gaseous CrO2F2, name: difluorodioxochromium by G0W0@ωB97X-D3(BJ)//ωB97X-D3(BJ) (remark: not checked against measurements) => binding energy of occupied level 1 (counted from the highest, with levels of like energy grouped) 13.2 eV, binding energy of occupied level 2 (counted from the highest, with levels of like energy grouped) 14.3 eV, binding energy of occupied level 3 (counted from the highest, with levels of like energy grouped) 14.5 eV, binding energy of occupied level 4 (counted from the highest, with levels of like energy grouped) 14.7 eV, binding energy of occupied level 5 (counted from the highest, with levels of like energy grouped) 15.6 eV, binding energy of occupied level 6 (counted from the highest, with levels of like energy grouped) 16.1 eV
rhombohedral ZnInGaO4 (space group R3m), Ag-for-In substitution (AgIn), ordered host lattice, charge-neutral defect with 2 unpaired electron spins, N_defect = 1 x 10^20 cm^-3 by r2SCAN + T-matrix and Boltzmann transport (remark: this method missed its lab check; leaves out scattering by the defect's spin or reorientation; the change in the bonds probably reaches beyond the atoms calculated; the real, disordered material conducts heat much less well) => mean phonon-defect scattering rate (0.5 THz) 0.0093 ns⁻¹, mean phonon-defect scattering rate (1 THz) 0.15 ns⁻¹, mean phonon-defect scattering rate (1.5 THz) 0.88 ns⁻¹, mean phonon-defect scattering rate (2 THz) 2.3 ns⁻¹, mean phonon-defect scattering rate (3 THz) 51 ns⁻¹, mean phonon-defect scattering rate (4 THz) 14 ns⁻¹
amorphous indium gallium zinc oxide with an atomic ratio of In:Ga:Zn = 2:3:1, Ga atom (bonded to 4 O; 3.62 Å from the defect) at an O vacancy holding one H (charge +1; as H on metal; the missing O was bonded to 3 In and 1 Ga; nearest metals In at 2.3 Å, In at 2.4 Å, Ga at 2.4 Å, In at 2.5 Å and Ga at 2.8 Å) by HSE06 on r2SCAN geometries (remark: such values missed their lab check; a learned potential made the glass) => quadrupole coupling C_Q of ⁷¹Ga 15.8 MHz
GaAlSb2 (space group P-4m2), interstitial C, an ordered alloy by HSE06 (remark: a charge may not be stable; a lower state may be missing; this method missed its lab check) => lowest stable charge -2 e
one Au adatom on strained Rh(111) (εxx = εyy = +1.5%) by RPBE (remark: not checked against measurements) => hopping diffusion barrier in the easiest direction 0.112 eV
α-Al2O3 (space group R-3c), Nb-for-Al substitution (NbAl), charge -1, spin 3/2, about C3 symmetry, nucleus: Al with 6 O at 1.84 to 2.01 Å, 3.52 Å from the atom with the most spin, mean of 3 alike by PBEsol on HSE06 geometries => quadrupole coupling eQVzz/h of ²⁷Al -6.87 MHz, net spin on the atom (in its Voronoi cell) 0.006 electrons
cubic Cu (space group Fm-3m), adsorbed atomic P on the (111) surface, non-reconstructed (557) vicinal, terraces 12.4 Å across bounded by close-packed type-A steps (square-faceted risers), P line density 1 per 7.6 Å of step by GGA-PBEsol (remark: the same calculation in r2SCAN+rVV10 missed its lab check) => binding energy to the step (from its best terrace site to its best step site, positive if it gathers at steps) 0.96 eV, change in the step energy per length (on moving the P from the terrace to the step) -127 meV/Å, log10 of the ratio of its best step site's occupancy to its best terrace site's (dilute Boltzmann estimate at 25 °C) 16.3, log10 of the ratio of its best step site's occupancy to its best terrace site's (dilute Boltzmann estimate at 200 °C) 10.2, log10 of the ratio of its best step site's occupancy to its best terrace site's (dilute Boltzmann estimate at 400 °C) 7.2
a-InZnO (In:Zn = 5:1), O atom (bonded to 3 In and 1 Zn; 2.94 Å from the defect) at an O vacancy (charge 0; the missing O was bonded to 1 In and 2 Zn; nearest metals Zn at 1.6 Å, Zn at 1.6 Å, In at 1.8 Å, In at 3.1 Å and In at 3.6 Å) by LAK on r2SCAN geometries (remark: such values missed their lab check; a learned potential made the glass) => quadrupole coupling C_Q of ¹⁷O 1.94 MHz
the reaction CH3CH(CH3)OH* → CH3CH(CH3)O* + H* on Mo(110) precovered with 4.5 N(CH3)2 per nm², 1.12 nm² cell by rev-vdW-DF2 (remark: the layer rearranges into a higher form than its reference, and a lower one may exist) => O-H distance in the transition state (breaking bond) 1.19 Å, magnitude of the transition state's imaginary frequency (rigid slab) 1156 cm-1, net Bader charge on the adsorbate in the transition state -0.40 e, zero-point correction to the forward barrier -0.15 eV
*Ni(PF3)4 → *Ni(PF3)3 + *PF3 on the Al-terminated (10-11) facet of Ni2Al3 by harmonic transition-state theory on optB88-vdW//rev-vdW-DF2 (remark: the same calculation in rev-vdW-DF2 missed its lab check on barriers; only an estimate, as no saddle converged) => log10 of the forward rate constant in s⁻¹ (200 °C) 6.4, log10 of the forward rate constant in s⁻¹ (300 °C) 7.5, log10 of the forward rate constant in s⁻¹ (400 °C) 8.3, log10 of the reaction probability per collision from the gas (300 °C) -3.9
a-SnO2, reaction Sn-O + CH3OH → Sn-OCH3 + H-O of one molecule with one Sn-O bond, at one 2.09 Å bond picked for a low product, with the attacked Sn bonded to 6 O, and the leaving O to 3 Sn at angles of 106° and 124° to the bond, before the molecule comes by r2SCAN+rVV10 (remark: a learned potential made the glass) => Bader charge of the attacked Sn 2.56 e, Bader charge of the leaving O -1.26 e
solid Zn4(C5H9O)4(Et)4 (C5H9O has SMILES [O-]CC1CCC1), molecular solid, I41/a, 2 f.u. per primitive cell by PBE0-D4//rev-vdW-DF2 (remark: the same calculation in rev-vdW-DF2 missed its lab check on differences between like compounds; melting and decomposition are ignored; this method overstates metal-organics' vapor pressures, on average over tenfold) => log10 of the vapor pressure in Pa (25 °C) -5.9, log10 of the vapor pressure in Pa (175 °C) 3.4, log10 of the vapor pressure in Pa (225 °C) 5.2, log10 of the vapor pressure in Pa (275 °C) 6.7, sublimation temperature at a vapor pressure of 1 Torr 419 K
Si, complex formed by As at a substitutional site and an interstitial Cl atom (As_Si–Cl_i), net magnetization 0 μB (q = +2), 1 μB (q = +1) by r²SCAN (remark: one charge is never the lowest (negative U); the pair isn't bound at some charges; this method missed its lab check) => transition level above valence band (+2/+1) 0.32 eV, transition level below conduction band (+2/+1) 0.46 eV
a bilayer of GaSe-type Ga2SSe (Se-Ga-Ga-S from the bottom) on HfS2 in AbC CbbC stacking, sites lettered from the bottom, anions in capitals, strained to a common lattice by r2SCAN+rVV10 (remark: not checked against measurements) => energy relative to AbC AccA stacking 66.78 meV per unit cell, interlayer spacing between the facing atomic planes 3.739 Å, electrostatic potential step (vacuum above minus below) -109.5 mV
4H-SiC (space group P63mc), Al on Si's site next to Ge on Si's site, on the hexagonal site of Si and the hexagonal site of Si, net spin 1 μB at charge 0 and 0 μB at charge -1 by HISS (remark: the pair isn't bound at some charges) => mass-weighted displacement ΔQ between the charge states (0/-1) 0.85 amu^½ Å, largest displacement of an atom between the charge states (0/-1) 0.09 Å
Ga_As defect near the Al2O3/In0.5Ga0.5As(001) interface with cation termination, 4.7 Å into the In0.5Ga0.5As from interface 2, the lower cation-terminated (001) face of In0.5Ga0.5As against Al2O3, at a site bonded to 2 Ga + 2 In, Fermi level at the VBM of In0.5Ga0.5As, against α-Ga and grey As by HSE06 (remark: one site in one model; a hybrid's energy for a metal is a doubtful reference; not checked against measurements) => formation energy (charge +1) 2.23 eV, formation energy (charge -1) 2.60 eV, formation energy (charge -2) 3.33 eV
zinc-blende CdS (space group F-43m), Ca-for-Cd substitution (CaCd), chemical potentials referenced to the elemental phases by r2SCAN with HSE06 band edges (remark: not checked against measurements) => formation energy with Fermi level in mid gap -2.50 eV, most stable charge with Fermi level in mid gap 0.00 e
CH2CHCH–H bond-breaking step CH2CHCH2* → CH2CHCH* + H* on Ni-terminated δ-Ni2Si(100) (b < a < c) with 11.5 Si nm⁻² preadsorbed, periodic surface cell of 1.05 square nanometres by optB88-vdW//rev-vdW-DF2 (remark: not checked against measurements; the surface itself rearranges; the layer rearranges into a higher form than its reference, and a lower one may exist) => reaction energy (each species adsorbed separately) 0.21 eV
InN:S (P6₃mc) with [S] = 8.9×10²⁰ cm⁻³ (2.78% of N sites), regularly spaced neutral dopants, constrained to the pristine r2SCAN cell, no SO coupling by TASK on r2SCAN geometries (remark: not checked against measurements) => Fermi level above the conduction band edge (undoped host with as many electrons in jellium) 1.546 eV
hydroxylated m-HfO2(-111) (2.3 terminal OH nm⁻², 2.3 bridging OH nm⁻²), reaction O-H* + SiMe3(NHSiMe3) → O-SiMe3* + SiMe3(NH2) (first ligand exchange), 1.31 nm² simulation cell by ωB97M-V//r2SCAN+rVV10 (remark: not checked against measurements; a more strongly bound state lies off this path) => adsorption energy before reaction (negative if bound) -1.29 eV
the reaction WCp2* + O* → W(Cp)* + cyclo[CH(O)CHCHCHCH]* on W(110) by harmonic transition-state theory on optB88-vdW//rev-vdW-DF2 (remark: the same calculation in rev-vdW-DF2 missed its lab check on barriers; an adsorbate's ring lies on the surface, and has nearly left its metal; the saddle is only one stage's, and another may be higher; DFT didn't follow the whole path) => log10 of the forward rate constant in s⁻¹ (200 °C, per site at unit coverages) -11.4, log10 of the forward rate constant in s⁻¹ (300 °C, per site at unit coverages) -7.2, log10 of the forward rate constant in s⁻¹ (400 °C, per site at unit coverages) -4.3
α-quartz SiO2 (space group P3_221), complex formed by an As-for-Si substitution and a Zr-for-Si substitution (AsSi–ZrSi), charge 0, spin 1/2, about C1 symmetry, nucleus: As with 4 O at 1.72 to 1.86 Å, part of the defect and with the most spin by HSE06 (remark: this charge is never the stable one) => quadrupole coupling eQVzz/h of ⁷⁵As -108 MHz, field-gradient asymmetry η 0.25, net spin on the atom (in its Voronoi cell) 0.435 electrons, net s spin on the atom (in its PAW sphere) 0.165 electrons, net p spin on the atom (in its PAW sphere) 0.116 electrons, net d spin on the atom (in its PAW sphere) 0.017 electrons
SiF3-Si(GeH3)3 SiGe cluster model with its Si-Si bond oxidized by HO2⁻ in aqueous solution, with 3 extra water molecules treated explicitly, 1 mol L⁻¹ etchant, oxidation via a multistep mechanism by LC-ωPBE-D3(BJ)/SMD//B3LYP-D4 (remark: this method missed its lab check; another path, with a much lower barrier, may be taken instead) => Gibbs energy barrier at 25 °C (largest rise from the reactants or any minimum reached first) 57.3 kJ/mol, log10 of the Eyring rate per bond in s⁻¹ (25 °C, 1 mol/L of etchant) 2.8
regular Si-Si bond with added OH near the interface of nitrided SiO2 on Si(001), 1.2 Å from interface 1 on the Si side by TASK (remark: one site in one model; a metastable level in HSE06; a lower structure may be missing; its rebonding leaves an atom further out short of a bond; the defect moves or rebonds away from this site; the same calculation in HSE06 missed its lab check) => transition level above valence band of Si (0/-1) 0.69 eV